First-principles data

Formula	System	Theory	Remark	C 1s core-electron binding energy (CEBE) from the adsorbate-free substrate's vacuum level on a scale anchored to one measured line [eV]
amorphous SiO2 surface at a coverage of 4.1 OH per nm²	C atom (in C4H8O; bonded to 3 H and C) of reacted butanal (inserted into a surface Si-O bond), at a coverage of 0.69/nm²	PBEsol ΔSCF on r2SCAN+rVV10 geometries	its lab check passed, but had no case like this; one small patch, and a learned potential made the glass; the surface is metastable, as it has a lower form; other products may be lower	290.22